We ran DFT-PBEsol on monoclinic AsLiSSe (#8) (-0.5% biaxial strain in the (100) plane) and found that its hole mass (harmonic mean over directions) is 0.219 m_e and its median energy of the optical transitions is 1.080 eV.
When rhombohedral AlBIn5N7 (#160) is calculated with DFT-PBEsol, the hole mass (harmonic mean over directions) is 0.727 m_e.
When HfSn3S7Se (R3m) (-1.6% biaxial strain in the (0001) plane) is calculated with DFT-r2SCAN, the hole mass (harmonic mean over directions) is 0.858 m_e, the energy relative to the unstrained cell is 4.162 meV/atom and the mean in-plane stress, positive in tension is -1.708 GPa.
We ran BEEF-vdW on tetragonal C4CoO4Rb (#82) and found that its hole mass (harmonic mean over directions) is 4.430 m_e.
We ran HSE06+D3 on monoclinic C2O4P4Se3 (#15) (remark: doubtful) and found that its hole mass (harmonic mean over directions) is 1.361 m_e.
When monoclinic HgMgSe3TeZn2 (#9) is calculated with DFT-PBEsol, the hole mass (harmonic mean over directions) is 0.174 m_e and the energy relative to the Cm order with 67% unlike pairs is -1.517 meV/atom.
When trigonal PtS6SnZr (#156) is calculated with DFT (LDA), the hole mass (harmonic mean over directions) is 1.556 m_e.
We ran HLE16 on Rb2HgSnSe4 (I-42m) and found that its hole mass (harmonic mean over directions) is 1.268 m_e.
When C18H14N2S4 (P21/c) (-0.5% biaxial strain in the (100) plane) is calculated with r2SCAN+D3(BJ) (remark: doubtful), the hole mass (harmonic mean over directions) is 4.332 m_e.
We ran DFT (LDA) on rhombohedral O6SnSrZr2 (#146) and found that its hole mass (harmonic mean over directions) is 1.329 m_e.
When rhombohedral Cl6GaY (#148) (on the lattice of BiGaCl6) is calculated with optB88-vdW, the hole mass (harmonic mean over directions) is 2.544 m_e.
When triclinic B2CdO14P2Zn5 (#1) is calculated with DFT-PBEsol, the hole mass (harmonic mean over directions) is 1.903 m_e.
We ran DFT-PBEsol on rhombohedral B2S4Sr (#148) and found that its hole mass (harmonic mean over directions) is 1.652 m_e.
When tetragonal BeMg3N2O (#123) is calculated with PBEsol+U (remark: doubtful), the hole mass (harmonic mean over directions) is 1.197 m_e.
When rhombohedral F6InTl (#148) is calculated with DFT-PBEsol (remark: doubtful), the hole mass (harmonic mean over directions) is 2.060 m_e.
We ran r2SCAN+D3(BJ) on monoclinic CdFO2Sb (#11) (-2% uniaxial strain along [010]) and found that its hole mass (harmonic mean over directions) is 0.831 m_e, its energy relative to the unstrained cell is 1.988 meV/atom and its uniaxial stress, positive in tension is -2.092 GPa.
We ran DFT-PBEsol on hexagonal BrCl2Cs (#194) (+1% biaxial strain in the (0001) plane) (remark: doubtful) and found that its hole mass (harmonic mean over directions) is 2.105 m_e.
When monoclinic PtSe3Sn (#12) (+5.4% shear strain between [100] and [010]) is calculated with r2SCAN+rVV10, the hole mass (harmonic mean over directions) is 0.869 m_e, the energy relative to the unstrained cell is 1.477 meV/atom and the shear stress is 0.326 GPa.
When tetragonal Au2BaF12 (#115) is calculated with rev-vdW-DF2 (remark: doubtful), the hole mass (harmonic mean over directions) is 3.723 m_e.
When Cs2NbO3F (I4mm) is calculated with DFT-r2SCAN, the hole mass (harmonic mean over directions) is 1.688 m_e.
When trigonal HfSSe5Sn2 (#156) is calculated with SCAN, the hole mass (harmonic mean over directions) is 0.537 m_e.
When Zr2GeSiO8 (I-4) is calculated with DFT-r2SCAN, the hole mass (harmonic mean over directions) is 1.567 m_e.
We ran DFT-r2SCAN on ScSiO (R-3m) and found that its hole mass (harmonic mean over directions) is 0.864 m_e.
When cubic CoYZn4 (#216) (at 2.5 GPa) is calculated with DFT-r2SCAN, the hole mass (harmonic mean over directions) is 0.207 m_e.
We ran PBEsol+SOC on trigonal Bi2O6U (#164) (+1% biaxial strain in the (0001) plane) and found that its hole mass (harmonic mean over directions) is 1.560 m_e, its energy relative to the unstrained cell is 2.044 meV/atom and its mean in-plane stress, positive in tension is 2.357 GPa.
When monoclinic O4Sn3 (#14) (+0.75% uniaxial strain along [001]) is calculated with rev-vdW-DF2, the hole mass (harmonic mean over directions) is 2.510 m_e, the energy relative to the unstrained cell is 0.187 meV/atom and the uniaxial stress, positive in tension is 0.559 GPa.
We ran DFT-r2SCAN on triclinic HPSe5Zn2 (#2) (remark: doubtful) and found that its hole mass (harmonic mean over directions) is 1.528 m_e.
We ran DFT-PBEsol on trigonal As2Li2Th (#164) and found that its hole mass (harmonic mean over directions) is 0.411 m_e, its shear modulus (Hill average) is 35.78 GPa, its Young's modulus (Hill average) is 88.37 GPa, its elastic constant C11 is 114.3 GPa and its elastic constant C12 is 27.11 GPa.
When MgCd2Zn4Te7 (R3m) (at 1 GPa) is calculated with DFT-r2SCAN, the hole mass (harmonic mean over directions) is 0.323 m_e.
When HfZrO4 (Pc) is calculated with DFT-PBEsol, the hole mass (harmonic mean over directions) is 1.811 m_e.
When Ba2La2O5 (P21/c) is calculated with SCAN (remark: doubtful), the hole mass (harmonic mean over directions) is 3.954 m_e.
When N (P63/mmc) (at 1.5 GPa) is calculated with HSE06+D3 (remark: doubtful: two programs disagree under rev-vdW-DF2), the hole mass (harmonic mean over directions) is 2.538 m_e.